{"formula": "amorphous InGaZnO4 (quenching rate = 3 K/ps) with one O atom replaced by N", "case": "O site coordinated by one Ga (1.85 Å), one Zn (1.96 Å) and two In (2.16, 2.38 Å) in the pristine host, Fermi level at CBM, relative to ½N2 and ½O2", "xc": "DD-PBE0", "remark": "a learned potential made the glass; not checked against measurements, and a related check on crystals missed; one site in one model", "defect formation energy E^f[X^q] for q = +1 [eV]": 6.30, "defect formation energy E^f[X^q] for q = -1 [eV]": 2.93}
{"formula": "CN adsorbed on Ru(0001) precovered with 3.9 CN per nm²", "case": "1.02 nm² cell", "xc": "optB88-vdW//rev-vdW-DF2", "remark": "the same calculation in rev-vdW-DF2 missed its lab check on clean surfaces", "ΔE_f (vs. CH4(g), NH3(g), H2(g)) [eV]": 2.10, "ΔE_ads relative to the clean surface (positive = weaker adsorption) [eV]": 0.43}